With PBEsol ΔSCF on r2SCAN+rVV10 geometries, we obtain for a surface Al atom (bonded to 3 O, and to F of the adsorbate; 0.5 Å above the adsorbate-free surface's top heavy atom; one of 2 alike) beside reacted SiF2 (split into Si (on O) and 2 × F (on Al)) on bare α-Al2O3(0001) (coverage 0.73 per nm²) (remark: its lab check passed, but had no case like this; its calibration, in a metal, may not carry over; other products may be lower) an Al 2p3/2 binding energy (referenced to the vacuum level of the adsorbate-free surface, calibrated to one measured line) of 78.18 eV.

With r²SCAN, we obtain for a Ga atom (bonded to 4 O; 3.93 Å from the defect) at an O vacancy holding one H (charge -1; as H on metal; the missing O was bonded to 3 Ga; nearest metals Ga at 1.6 Å, Ga at 1.8 Å, Ga at 2.1 Å, Ga at 3.4 Å and Ga at 3.6 Å) in amorphous multicomponent oxide with In, Ga and Zn cations in a mole ratio of 1:3:2 (remark: such values missed their lab check; a learned potential made the glass; metals trap two of the electrons, and in HSE06 such forms are almost never as stable as charge +1) a gallium-71 quadrupolar coupling C_Q of 12.9 MHz and a quadrupolar asymmetry parameter η_Q of 0.36.